Computed values

Within PBE, Ca3Al (space group Fm-3m) is found to have a total magnetic moment per atom of 0.00 μB/atom. Within r²SCAN, Zn2SiS4 (space group Pmc21) is found to have a calculated band gap E_g of 3.56 eV. Within r²SCAN fit to orders, mean field, CdZnCr4Se8 (space group F-43m) is found to have a T_C^MFA (total-energy mapping) of 247 K. Within r²SCAN+U, Cr2B3O8 (space group I212121) is found to have a density of 4.34 g/cm3 and an E_hull (compound itself excluded from the hull) of 193 meV/atom. Within r²SCAN, Rb2Ba2Bi3 (space group I213) is found to have a ΔE_f of -0.67 eV per atom. RhSCl (space group P-3m1) was studied in HSE06, where its calculated smallest direct gap equals 2.55 eV. LaPt4Cd (space group P6_3mc) was studied in r²SCAN, where its density equals 15.07 g/cm3, its E_hull (compound itself excluded from the hull) equals 105 meV/atom, its atomization energy per atom equals 5.41 eV per atom and its electronic DOS g(E_F) equals 0.93 per eV per atom. Na6CuPd2O6 (space group C2/m) was studied in r²SCAN (remark: the magnetic order is undecided), where its total magnetic moment per atom equals 0.00 μB/atom. Sc6BeP2 (space group P-62m) was studied in r²SCAN, where its ΔE_f equals -0.77 eV per atom. hexagonal BaVSe3 was studied in PBE, where its total magnetic moment per atom equals 0.19 μB/atom. Li2ClF (space group P4/mmm) was studied in r²SCAN, where its calculated band gap E_g equals 7.31 eV. Within r²SCAN+rVV10, Ge2As2Te (space group Cmc2_1) is found to have a total magnetic moment per atom of 0.00 μB/atom. VClF2 (space group Cc) was studied in r²SCAN+U, where its total magnetic moment per atom equals 0.50 μB/atom. LaTiN2F (space group Imm2) was studied in r²SCANh, where its ΔE_f equals -2.29 eV per atom. Bi4O5Se (space group C2/c) was studied in r²SCAN+rVV10, where its volume equals 17.5 A^3/atom. Within r²SCAN, BaAlGeBi (space group I4/mmm) is found to have a total magnetic moment per atom of 0.00 μB/atom.